{"formula": "TaSe2 (tantalum(IV) selenide)", "sg": "P-6m2, hexagonal", "case": "substitutional Sn on the Se site (SnSe) (site 1 of 4), 1 in 32", "xc": "rev-vdW-DF2", "remark": "doubtful: the cells may differ in a second way, such as a distortion that only some of them made, so their differences needn't come from the stated change", "density of states within about 0.4 eV of the Fermi level [states/eV per atom]": 0.519}
{"formula": "Cu6InO8", "sg": "Fm-3m", "xc": "HSE06 hybrid DFT", "Poisson's ratio (Hill average)": 0.372}
{"formula": "Ba3CaRh2O9", "sg": "P-3m1", "case": "Al substituting for Rh, 1 in 4", "xc": "HSE06 hybrid DFT", "remark": "doubtful: the cell isn't fully relaxed", "substitution energy [eV]": -3.97}
{"formula": "Hf2ZnO5", "sg": "Cmcm, orthorhombic", "xc": "r2SCAN meta-GGA", "remark": "doubtful", "hole mass (harmonic mean over directions) [m_e]": 2.751}